crystal; symmetry; case; method; result
La2OY2; P4/mmm; -; r2SCAN+rVV10; "NN Y–O separation 2.31 Å; NN La–O separation 2.68 Å; NN La–Y separation 3.54 Å"
BaCoO7P2; P21/c; -; r2SCAN+U; "V_zz(Ba) -9.06 ×10²¹ V/m²; Ba quadrupolar asymmetry parameter η_Q 0.85; absolute value of the nuclear quadrupole coupling constant of barium 51.7 MHz; position of the highest-frequency peak in the barium NQR spectrum 28.8 MHz; V_zz(Co) 8.45 ×10²¹ V/m²; Co quadrupolar asymmetry parameter η_Q 0.89"
Mg4RhSc5; P4/mmm; -; DFT-r2SCAN; "mean Bader basin volume V_Bader of Sc 16.7 Å³; mean Bader basin volume V_Bader of Mg 25.7 Å³; mean Bader basin volume V_Bader of Rh 32.5 Å³"
C16H12FeO2Se; P-1; -; r2SCAN+rVV10; "V_zz(Fe) 8.76 ×10²¹ V/m²; Fe quadrupolar asymmetry parameter η_Q 0.42; V_zz(Se) -49.3 ×10²¹ V/m²; Se quadrupolar asymmetry parameter η_Q 0.82"
CuFeS2; I-42d; -; DFT-r2SCAN; energy separation to the next valence band of the same spin 0.01 eV
Al3Sb3Ti10; P-62m; -; DFT-r2SCAN; "single-crystal elastic constant C11 211 GPa; single-crystal elastic constant C12 116 GPa; single-crystal elastic constant C13 50.4 GPa; single-crystal elastic constant C33 229 GPa; single-crystal elastic constant C44 62.8 GPa"
BH4NaO4; P21/c; -; r2SCAN+rVV10; "valence-band density-of-states effective mass 9.2 m_0; hole effective density of states (Nv) at room temperature 7e+20 cm^-3; VB1–VB2 splitting 0.00 eV"
half-Heusler FeSbTa; F-43m; -; DFT-r2SCAN; "shear modulus μ 98.8 GPa; Young's modulus E 253 GPa; Poisson's ratio 0.28; volumetric mass density 11.5 g/cc; bulk modulus B 190 GPa; universal anisotropy 0.22"
GaLaPdY; Amm2; -; DFT-r2SCAN; "lanthanum 5d occupation number per atom 2.2; mean energy of the filled lanthanum 5d states measured from the Fermi level -1.83 eV; lanthanum 4f occupation number per atom 0.2; mean energy of the filled lanthanum 4f states measured from the Fermi level -1.64 eV; yttrium 4d occupation number per atom 1.8; mean energy of the filled yttrium 4d states measured from the Fermi level -1.70 eV"
C14H10ClNO3S; P-1; -; r2SCAN+rVV10; VB1–VB2 splitting 0.31 eV
Hf5S8; R-3m; -; DFT-r2SCAN; "mean Bader basin volume V_Bader of Hf 12.6 Å³; mean Bader basin volume V_Bader of S 25.2 Å³"
AmB2ClO4; P-1; -; DFT-r2SCAN; Am atomic magnetic moment μ(Am) 5.49 μB
CoLiMnO4; Imma; -; r2SCAN+U; "average Bader charge of Li 0.90 e; average Bader charge of Co 1.50 e; average Bader charge of Mn 2.00 e; average Bader charge of O -1.10 e"
Sc2Hf3Zr2; C2/m; -; DFT-r2SCAN; volume per atom 23.0 Å3/atom
Al4C2SeS; I-4; -; DFT-r2SCAN; "single-crystal elastic constant C11 181 GPa; single-crystal elastic constant C12 78.3 GPa; single-crystal elastic constant C13 87.0 GPa; single-crystal elastic constant C33 171 GPa; single-crystal elastic constant C44 99.8 GPa; single-crystal elastic constant C66 86.6 GPa"
Br12Cu5Li; C2/m; -; r2SCAN+rVV10; "copper 3d occupation number per atom 9.5; occupied Cu 3d band centre relative to the VBM -2.43 eV; bromine 4p occupation number per atom 5.4; occupied Br 4p band centre relative to the VBM -2.42 eV"
AsNiSb; P2/m; -; DFT-HSE06; computed bandgap 0.00 eV
EuLu2O4; Pnma; -; DFT-r2SCAN; "single-crystal elastic constant C44 80.1 GPa; single-crystal elastic constant C55 66.5 GPa; single-crystal elastic constant C66 67.6 GPa"
PdTaF6; I4/mmm; -; DFT-r2SCAN; Pd atomic magnetic moment μ(Pd) 0.81 μB
Cl2CsF8Rb; I-4; -; DFT-r2SCAN; "NN Cl–F separation 1.82 Å; NN Rb–F separation 2.82 Å; NN Cs–F separation 3.16 Å"
Br6Fe2Tl; C2; -; r2SCAN+U+rVV10; "computed direct gap E_g^dir 1.42 eV; computed band gap in the presence of spin-orbit coupling 1.34 eV"
FMoNb15O40; C2; -; DFT-r2SCAN; VB1–VB2 splitting 0.00 eV
K3Bi2NpS6; C2/m; -; r2SCAN+rVV10 shifted to the HSE06 gap; "refractive index at 589 nm normal to the ab plane 2.46; real part of the refractive index at 589 nm with the electric field 38° off the a axis 2.70; index of refraction at 38° to the b-axis for a wavelength of 589 nm 2.71"
AmO8Sr6; Fm-3m; -; DFT-r2SCAN; formation energy from the elements -2.99 eV/atom
BaAu4Ga2Al; R-3m; -; DFT-r2SCAN; "imaginary part of the dielectric constant due to interband transitions at 0.5 eV 48; imaginary part of the dielectric constant due to interband transitions at 0.75 eV 56; imaginary part of the dielectric constant due to interband transitions at 1 eV 42; imaginary part of the dielectric constant due to interband transitions at 1.25 eV 31; imaginary part of the dielectric constant due to interband transitions at 1.5 eV 26; imaginary part of the dielectric constant due to interband transitions at 2 eV 21"
Mg2ZnZr2; I4/mmm; -; DFT-r2SCAN; "plasma frequency 3.48 eV; root-mean-square Fermi velocity 3.99 ×10⁵ m/s; λ × ρ_0 17.8 ×10⁻¹⁶ Ω m²; ω_p,min 1.70 eV; ω_p,max 4.09 eV; best-axis ρλ 12.8 ×10⁻¹⁶ Ω m²"
CsO6SV; Pbcm; -; DFT-HSE06; computed bandgap 3.34 eV
SrSb; P-62m; -; r2SCAN+rVV10; total DOS at the Fermi energy calculated with SOC 0.05 per eV per atom
Hf2IrRh5; Pbam; Ir-193 Moessbauer spectrometry; DFT-r2SCAN; Ir Mössbauer isomer shift with respect to iridium metal 0.94 mm/s
BiO8Pd6; Fm-3m; -; DFT-r2SCAN; "imaginary part of the dielectric constant due to interband transitions at 0.5 eV 0.12; imaginary part of the dielectric constant due to interband transitions at 0.75 eV 0.10; imaginary part of the dielectric constant due to interband transitions at 1 eV 0.20; imaginary part of the dielectric constant due to interband transitions at 1.25 eV 1.7; imaginary part of the dielectric constant due to interband transitions at 1.5 eV 7.7; imaginary part of the dielectric constant due to interband transitions at 2 eV 7.1"
Cu12La2Ni5; R-3m; -; DFT-r2SCAN; volume per atom 13.6 Å3/atom
Bi4Pd3Sr2; I4/mmm; -; r2SCAN+rVV10; volumetric mass density 9.30 g/cc